DFT results

1. PtRhW (space group I4mm), (100) face, 11.0-Å-thick slab: DFT-r2SCAN electronic DOS in a window of about ±0.2 eV centered on the Fermi energy 0.824 states/eV per atom
2. GaZnAg (space group P3m1), (11-20) face, 5.8-Å-thick slab: DFT (LDA) (remark: doubtful) electronic DOS in a window of about ±0.2 eV centered on the Fermi energy 0.348 states/eV per atom
3. BiInAu (space group P6_3mc), (11-20) face, 9.0-Å-thick slab: DFT-r2SCAN electronic DOS in a window of about ±0.2 eV centered on the Fermi energy 0.308 states/eV per atom
4. InNiPdY (space group F-43m): DFT-PBEsol electronic DOS in a window of about ±0.2 eV centered on the Fermi energy 0.589 states/eV per atom, ⟨vF⟩ 5.559 10⁵ m/s, VRH shear modulus G 36.37 GPa, modulus of elasticity (Hill average) 98.90 GPa, elastic constant C11 157.1 GPa, elastic constant C12 97.48 GPa
5. Al3Cu4 (space group R3m), (11-20) face, 5.4-Å-thick slab: DFT-r2SCAN electronic DOS in a window of about ±0.2 eV centered on the Fermi energy 0.397 states/eV per atom
6. Co2YSi2 (space group I4/mmm), (100) face, 11.5-Å-thick slab: rev-vdW-DF2 electronic DOS in a window of about ±0.2 eV centered on the Fermi energy 0.769 states/eV per atom
7. IrTiO4, (110)-oriented film, thickness ≈ 9 Å, indexed as {100} in the underlying tetragonal cell: TM electronic DOS in a window of about ±0.2 eV centered on the Fermi energy 0.525 states/eV per atom
8. AgPtLa2Mg4 (space group Amm2), (110) face, 7.8-Å-thick slab: HSEsol electronic DOS in a window of about ±0.2 eV centered on the Fermi energy 0.578 states/eV per atom